Within r2SCAN, Ti3NbPt12 in P4/mmm is found to have an E_form of -0.83 eV atom⁻¹.
Sr2Al(CO3)F5 in P21/c was studied in HSE06, where its calculated energy band gap equals 7.57 eV.
AgBi5Se8 in F-43m was studied in r2SCAN+rVV10, where its valence-band separation E_v1 − E_v2 equals 0.06 eV.
Within r2SCAN+rVV10, AgGaI4 in I-4 is found to have a mean Bader charge on silver atoms of 0.33 e, a mean Bader charge on gallium atoms of 1.04 e and a mean Bader charge on iodine atoms of -0.34 e.